Computed values

HSE06 predicts that a substitutional fluorine impurity (F_O) in amorphous In-Ga-Zn-O of composition In:Ga:Zn = 1:2:1 (O site, d(O–Zn) = 1.93, 1.94, 2.01 Å and d(O–Ga) = 2.02 Å in the defect-free cell) (remark: a learned potential made the glass; not checked against measurements; one site in one model) has a reaction energy ΔE for V_O (charge 0) + ½F₂ → filled site (charge +1) with E_F at the conduction band minimum (negative if favourable) of -4.64 eV and a reaction energy ΔE for V_O (charge +2) + ½F₂ → filled site (charge +1) with E_F at the conduction band minimum (negative if favourable) of -4.38 eV. HSE06 predicts that Ir on Si's site in alpha-quartz SiO2 (P3221) (charge -3, spin 1, about C1 symmetry, nucleus: O with 1 Si at 1.56 Å and 1 Ir at 2.00 Å, 2.0 Å from the atom with the most spin) (remark: the ground state is unsure) has an isotropic hyperfine parameter a for ¹⁷O of 0.75 MHz, an anisotropic ¹⁷O hyperfine coupling constant b (A∥ = a + 2b) of -4.72 MHz, an oxygen-17 quadrupole coupling constant (QCC) of -5.32 MHz, a quadrupole asymmetry parameter of 0.40, a site spin magnetisation (Voronoi-cell integration) of 0.071 electrons and a p-orbital spin population in the atom's PAW sphere of 0.040 electrons.